Q: What does DFT (LDA) give for antimony on the tin site (site 1 of 2) in tetragonal CdSn₃Te₄ (space group P4/mmm) (on 1 of 12 sublattice sites) (remark: doubtful: it includes the strain energy of another functional's geometry)?
A: The substitution energy is 0.6 eV.